Within DFT (PBE), the NaMoO₂ (112̄0) surface (R3̄m) (film thickness 8.5 Å) (remark: doubtful: it includes the strain energy of another functional's geometry) is found to have a surface energy of 0.95 J/m2. Fe₇Co₅Ni₂ (Cmmm) was studied in DFT (PBE), where its E_f equals -0.02 eV/atom. Within RPBE, a substitutional Sb impurity at the Si site (SbSi) (site 2 of 2) in ordered Ge₀.₅Si₂.₅N₄ (I4̄) (1/10 substitution) (remark: doubtful: the moment doesn't fit the electron count, so bands are partly filled on this k-mesh) is found to have a net magnetic moment of the simulation cell (spin only) of 0.796 μ_B and a maximum local spin moment of 0.149 μ_B. A 2D sheet of BiSbS₃ (Cm) (2L) was studied in HSE06@PBE, where its calculated band-gap energy equals 1.52 eV. Within DFT-LDA, a substitutional N impurity at the S site (NS) (next to 2 Sc and 2 Zr) in Sc₂ZrAs₂S₂ (Pmmm) (1/8 substitution) is found to have a D(E) averaged from about 0.4 eV below to about 0.4 eV above EF of 0.368 states/eV per atom. Within r2SCAN+D3(BJ), Li₂AuCd (Fm3̄m) is found to have a D(E) averaged from about 0.4 eV below to about 0.4 eV above EF of 0.283 states/eV per atom. Sb substituting for Ge in Si2CGe (P3m1) (1 in 9) was studied in r2SCAN meta-GGA, where its ΔE_sub equals 1.85 eV. Within DFT (PBEsol), the (11-20) surface of TiAs (P63/mmc) (5.4 Å film) is found to have an average nearest-neighbour interatomic distance of 2.440 Å, a slab thickness d between the centres of the outermost atoms of 4.035 Å and a minimum atomic pair distance r_min of 2.395 Å.